Computed values

| crystal | case | method | remark | bond dissociation energy at 0 K [eV] |
|---|---|---|---|---|
| gas-phase dissociation mmp → CH3OCH2C(CH3)2 + O | parent molecule: 1-methoxy-2-methyl-2-propoxyl radical | PBE0-D3(BJ)//ωB97X-D3(BJ) | not checked against measurements | 3.92 |
| gas-phase MoO2ClBr fragmenting into MoOClBr and atomic oxygen | - | B2GP-PLYP-D3(BJ)//ωB97X-D3(BJ) | not checked against measurements | 6.41 |